DFT results

Calculations on a freestanding NW (wire axis ∥ [111], D = 0.49 nm) of Ta in Im-3m, cubic (longitudinal transport at 300 K, 3 atoms per period) with PBEsol on rescaled r2SCAN geometries (remark: not checked against measurements; functionals differ widely on its moments) yield a ballistic conductance of 3.25 G₀, a specific ballistic conductance Gb/A of 1.35 ×10¹⁵ S/m², a (G_bal/A)/(G_bal/A)_bulk of 0.749, a conductivity ratio σ/σ_bulk assuming equal, constant relaxation times of 0.713 and a relative contribution of the majority spin channel to the total ballistic conductance of 53 %.
Calculations on a free-standing 1.16 nm diameter [100] nanowire of RhAl in Pm-3m (24 atoms per repeat, as Al12Rh12, 300 K, current along the wire) with PBEsol + non-self-consistent spin-orbit coupling on rescaled r2SCAN geometries (remark: not checked against measurements) yield a ballistic conductance of 10.3 G₀, a specific ballistic conductance Gb/A of 0.754 ×10¹⁵ S/m², a (G_bal/A)/(G_bal/A)_bulk of 1.58 and a conductivity ratio σ/σ_bulk assuming equal, constant relaxation times of 1.17.
Calculations on a freestanding NW (wire axis ∥ [110], D = 1.51 nm) of Ag in Fm-3m, cubic (longitudinal transport at 300 K, 30 atoms per period) with RPBE on rescaled r2SCAN geometries (remark: not checked against measurements) yield a Sharvin conductance at a Fermi-level offset of -0.2 eV of 19.8 G₀, a Sharvin conductance at a Fermi-level offset of -0.1 eV of 20.8 G₀, a Sharvin conductance at a Fermi-level offset of +0.1 eV of 22.0 G₀ and a Sharvin conductance at a Fermi-level offset of +0.2 eV of 21.5 G₀.
With RPBE on rescaled r2SCAN geometries, we obtain for a freestanding NW (wire axis ∥ [110], D = 0.98 nm) of IrAl in Pm-3m, cubic (24-atom Al12Ir12 repeat unit, axial transport at 300 K) (remark: not checked against measurements) a ballistic conductance of 6.57 G₀, a specific ballistic conductance Gb/A of 0.654 ×10¹⁵ S/m², a (G_bal/A)/(G_bal/A)_bulk of 2.03 and a conductivity ratio σ/σ_bulk assuming equal, constant relaxation times of 1.30.
Calculations on a freestanding NW (wire axis ∥ [100], D = 0.48 nm) of PtAl in P2_13, cubic (6-atom Al3Pt3 repeat unit, axial transport at 300 K) with RPBE on rescaled r2SCAN geometries (remark: not checked against measurements; partly reconstructed from the ideal cut) yield a ballistic conductance of 3.00 G₀, a specific ballistic conductance Gb/A of 1.27 ×10¹⁵ S/m², a (G_bal/A)/(G_bal/A)_bulk of 5.47 and a conductivity ratio σ/σ_bulk assuming equal, constant relaxation times of 9.43.
With RPBE on rescaled PBEsol geometries, we obtain for a free-standing 0.86 nm diameter [10-10] nanowire of Co in P63/mmc (24 atoms per repeat, 300 K, current along the wire) (remark: not checked against measurements; a lower magnetic state may have been missed) a Sharvin conductance at a Fermi-level offset of -0.2 eV of 5.92 G₀, a Sharvin conductance at a Fermi-level offset of -0.1 eV of 6.87 G₀, a Sharvin conductance at a Fermi-level offset of +0.1 eV of 7.69 G₀ and a Sharvin conductance at a Fermi-level offset of +0.2 eV of 6.12 G₀.
Calculations on a freestanding NW (wire axis ∥ [111], D = 0.64 nm) of CoAl in Pm-3m, cubic (14-atom Al7Co7 repeat unit, axial transport at 300 K) with RPBE on rescaled PBEsol geometries (remark: not checked against measurements) yield a Sharvin conductance at a Fermi-level offset of -0.2 eV of 3.42 G₀, a Sharvin conductance at a Fermi-level offset of -0.1 eV of 2.50 G₀, a Sharvin conductance at a Fermi-level offset of +0.1 eV of 4.74 G₀ and a Sharvin conductance at a Fermi-level offset of +0.2 eV of 4.82 G₀.
With r2SCAN, we obtain for a freestanding NW (wire axis ∥ [100], D = 0.64 nm) of PtSi in Pnma, orthorhombic (12-atom Pt6Si6 repeat unit, axial transport at 300 K) (remark: not checked against measurements; partly reconstructed from the ideal cut) a Sharvin conductance at a Fermi-level offset of -0.2 eV of 1.41 G₀, a Sharvin conductance at a Fermi-level offset of -0.1 eV of 0.131 G₀, a Sharvin conductance at a Fermi-level offset of +0.1 eV of 0.166 G₀ and a Sharvin conductance at a Fermi-level offset of +0.2 eV of 1.60 G₀.